Formula & Space group & System & Method & Remark & Result \\
\hline
BeZn$_{4}$Se$_{3}$Te$_{2}$ & No. 44 & - & r2SCAN+D4 & doubtful: it includes the strain energy of another functional's geometry & formation energy -0.69 eV/atom \\
Cd3ZnO4 & P-43m & -0.5% biaxial strain in the (110) plane & PBEsol & - & mean atomic volume 14.8 Å³ per atom \\
HgAlAsSe & No. 160 & - & r²SCAN & - & calculated band gap 0.67 eV \\
half-Heusler ZrCoBi & - & -1% [110] uniaxial strain & r²SCAN & - & strain energy per atom 1.007 meV atom⁻¹; σ (uniaxial, tension positive) -1.643 GPa \\
Ag2ZnSiO4 & Pc & -1.5% biaxial strain in the (001) plane & revPBE0 & - & calculated band gap 3.01 eV \\
KCaAs (potassium calcium arsenide) & No. 129 & - & PBEsol & - & CBM effective mass 0.24 m_e \\
BaYZn$_{2}$Ge$_{2}$ (barium yttrium zinc germanide) & No. 164 & - & r²SCAN & - & bulk resistivity at room temperature 82.2 μΩ·cm \\
CaMg$_{2}$NBi & No. 123 & - & HSE06 & doubtful: it includes the strain energy of another functional's geometry & E$_{mix}$ (ref. Ca$_{3}$NBi and Mg$_{3}$NBi, both Pm$\bar{3}$m) 23.93 meV atom⁻¹ \\
SrAgO$_{2}$ (strontium silver oxide) & No. 12 & +1.2% [001] uniaxial strain & PBEsol & without LO-TO splitting & highest Γ-point phonon frequency 521 1/cm \\
AuGa$_{2}$AlAs$_{4}$ (gold gallium aluminum arsenide) & No. 121 & - & r²SCAN & - & frequency of the lowest Γ-point optical mode (negative values denote imaginary frequencies) 54.97 1/cm \\
Zr$_{2}$TaC$_{2}$ (zirconium tantalum carbide) & No. 15 & - & HSE06 & - & mean atomic volume 14.6 Å³ per atom \\
Rb$_{2}$AuAgS$_{2}$ (rubidium gold silver sulfide) & No. 12 & - & PBEsol & - & mean atomic volume 33.1 Å³ per atom \\
ordered Zr$_{0.5}$Ti$_{0.5}$GeTe & No. 99 & - & HSE06 & - & frequency of the lowest Γ-point optical mode (negative values denote imaginary frequencies) 94.21 1/cm \\
Al$_{3}$P$_{2}$Sb & No. 8 & constrained to the Ga$_{3}$P$_{2}$Sb lattice & HSE06 & - & calculated direct band gap 1.482 eV \\
W$_{6}$GeSi$_{2}$ & No. 189 & constrained to the Ti$_{6}$GeSi$_{2}$ lattice & HSEsol & - & density of electronic states g(E) within roughly 0.2 eV on either side of the Fermi level 0.409 states/eV per atom \\
Hg4Se3Te & R3m & - & PBEsol & without LO-TO splitting & highest Γ-point phonon frequency 172 1/cm \\